r²SCAN predicts that the (100) surface of Mn2Ni3Ga (I4/mmm) has a surface energy of 1.91 J/m².

BEEF-vdW, on RPBE's structures predicts that the (100) surface of Pr12Ni6Tl (Im-3) has an adsorption energy of H by BEEF-vdW of -0.65 eV, an adsorption energy of CO by BEEF-vdW of -1.84 eV and an adsorption energy of H less that of CO by BEEF-vdW of 1.20 eV.